First-principles data

orthorhombic ordered SnS0.75Te0.25 (space group Cmmm) (at 8 GPa) was studied in r2SCAN meta-GGA, where its maximum distance from Te to its first-shell neighbors equals 2.974 Å and its relative volume change equals -11.15 %.
tetragonal TiNi5As (space group P4/mmm) was studied in r2SCAN meta-GGA, where its average volume per atom equals 12.3 Å³/atom.
Within r2SCAN+D3(BJ), rhombohedral SbGaS3 (space group R3m) is found to have an average volume per atom of 21.3 Å³/atom.
Within rVV10, hexagonal Ni6AlGaSi4 (space group P6/mmm) is found to have a ΔE_f of -0.40 eV per atom.
rhombohedral CaLa2PbO6 (space group R-3) was studied in B3PW91, where its calculated electronic band gap equals 4.48 eV.
trigonal Ta2MoSiC4 (space group P3m1) was studied in MACE-MPA-0 (machine-learned potential), where its K_0 equals 177 GPa.
Within GW (G0W0 from r2SCAN), monoclinic AgInOS (space group P21/c) is found to have a calculated electronic band gap of 1.20 eV.
Within HSE06 hybrid DFT, tetragonal NbMoAl6 (space group P4/mmm) (-1.5% uniaxial strain along [001]) is found to have a mean density of states in a window of roughly ±0.2 eV centred on E_F of 0.313 states/eV per atom, a strain energy E_s of 3.119 meV per atom and an applied uniaxial stress (σ > 0 for tension) of -4.340 GPa.
cubic ordered Cs0.75Rb0.25Cl (space group Im-3m) was studied in DFT (PBEsol), where its calculated E_g (direct) equals 4.957 eV.
cubic KBaAs (space group F-43m) (on the lattice of KBaSb) was studied in CAM-B3LYP, where its calculated electronic band gap equals 3.53 eV.
Within HSE06 hybrid DFT, tetragonal Ti2Nb3Ni5 (space group P4/mmm) is found to have a mean density of states in a window of roughly ±0.2 eV centred on E_F of 0.629 states/eV per atom.
Within HSE06 hybrid DFT, tetragonal Pb4CdS4Te (space group I4/m) (-0.5% uniaxial strain along [100]) is found to have a calculated E_g (direct) of 1.501 eV, a strain energy E_s of 0.160 meV per atom and an applied uniaxial stress (σ > 0 for tension) of -0.348 GPa.